First-principles data

At the r²SCAN+rVV10 level, YGaTe2 (R-3m) shows an yttrium 4d density of states at the Fermi energy per eV per yttrium atom of 0.042, a gallium 4s density of states at the Fermi energy per eV per gallium atom of 0.001, a gallium 4p density of states at the Fermi energy per eV per gallium atom of 0.00, a tellurium 5s density of states at the Fermi energy per eV per tellurium atom of 0.00 and a tellurium 5p density of states at the Fermi energy per eV per tellurium atom of 0.003.